Simulation summary

compound; space group; functional; result
Ca₂AlVO₆; P2₁/c; DFT-r2SCAN; "mh* (8° from c*) 2.5 m_e; hole effective mass at 8° from the a axis 2.8 m_e; b-axis hole effective mass 3.1 m_e"
Lu2GeO5; C2/c; DFT-r2SCAN; hole effective mass along c 1.4 m_e
SrZn₂Cl₆; C2/c; r2SCAN+rVV10; "effective hole mass along a direction tilted 10° from the normal to the b–c plane 4.5 m_e; b-axis hole effective mass 6.0 m_e; hole mass 10° off the c-axis 9.3 m_e"
Tl₃Sc₂CrSe₆; C2/m; r2SCAN+rVV10; "effective hole mass along the ab-plane normal 0.14 m_e; effective mass of holes in the a direction 0.55 m_e; b-axis hole effective mass 0.56 m_e"